DFT results

compound & symmetry & system & theory & result \\
\hline
Mg4ZnS5 & R3m & -0.75% uniaxial strain along [11-20] & DFT-r2SCAN & effective mass of electrons 0.27 m_e \\
C$_{26}$H$_{12}$Se$_{8}$ & P$\bar{1}$ & cell parameters taken from C$_{26}$H$_{12}$S$_{8}$ & PBEsol+D3(BJ) & theoretical min. direct gap 1.186 eV \\